First-principles data

BiBO3 (space group R3m) / optB86b-vdW / magnetic moment per atom 0.00 μ_B/atom
Li2FeAgAs2 (space group P-4m2) / DFT-r2SCAN / magnetic moment per atom 0.00 μ_B/atom
EuBeF4 (space group Cmcm) / DFT-PBE / magnetic moment per atom 1.17 μ_B/atom
Bi2Se3 (bismuth selenide) (space group R-3c) / r²SCAN+rVV10 / magnetic moment per atom 0.00 μ_B/atom